{"compound": "Zr2Ti2C3", "space_group": "C2/m", "method": "PET-OMat-S (machine-learned potential)", "lowest optical-branch frequency at the BZ center (negative for an imaginary mode) [cm⁻¹]": 187.1}
{"compound": "Ca4IrO6", "space_group": "R-3c", "system": "F substituting for O, 1 in 24", "method": "r2SCAN", "unit-cell parameter a [Å]": 9.318, "c-axis length [Å]": 11.16, "⟨dNN⟩ at the dopant site [Å]": 2.140, "change in average atomic volume [%]": 0.271}
{"compound": "ZrMnGe", "system": "(001) slab, film thickness ~14 Å, plane indexed on the ordered lattice, Hf replacing the outermost Zr atoms", "method": "HSE06", "magnetization M [μB/atom]": 0.9}
{"compound": "Al2B2P3As", "space_group": "P3m1", "system": "(11-20) surface, 5.3 Å film", "method": "HSE06", "conduction band minimum below the vacuum level [eV]": 4.7}
{"compound": "Sc5Co2Au", "space_group": "Fmmm", "system": "Cu at the Au position, substituted fraction x = 1/4", "method": "PET-OMat-S (machine-learned potential)", "substitutional energy [eV]": 1.5}
{"compound": "Cd5STe4", "space_group": "I-4m2", "system": "I substituting for S, 1 in 5", "method": "r2SCAN", "unit-cell parameter a [Å]": 4.594, "c-axis length [Å]": 32.11, "average nearest-neighbor distance at the 4-coordinate dopant site [Å]": 3.125, "change in average atomic volume [%]": 2.569}
{"compound": "A15 triniobium tin", "space_group": "Pm-3n", "system": "Pt at the Nb position, substituted fraction x = 1/24", "method": "PBEsol", "substitutional energy [eV]": -1.1}
{"compound": "KAgF6(11-20) surface", "space_group": "R-3m", "system": "7.7-Å-thick slab", "method": "HSEsol", "conduction band minimum below the vacuum level [eV]": 7.8}
{"compound": "Rh2InSn(100) surface", "space_group": "I4/mmm", "system": "4.4-Å-thick slab", "method": "rev-vdW-DF2", "E_vac − EF [eV]": 4.7}
{"compound": "TaMoSi", "space_group": "P-62m", "system": "Sb at the Si position (6-fold site), substituted fraction x = 1/9", "method": "SevenNet-0 (machine-learned potential)", "substitutional energy [eV]": 2.1}
{"compound": "La2Pd3InSn4", "space_group": "P-4m2", "system": "neutral Sn monovacancy (site 2 of 3), cell size N_atoms = 30", "method": "r2SCAN+SOC", "electronic DOS in a window of about ±0.4 eV centered on the Fermi energy [states/eV per atom]": 0.429}
{"compound": "Ti10Ga3As3", "space_group": "P-62m", "system": "neutral Ti monovacancy (next to 3 As, 3 Ga and 2 Ti), 48-atom supercell, elemental reference states", "method": "PBEsol", "defect formation enthalpy ΔHf [eV]": 2.3}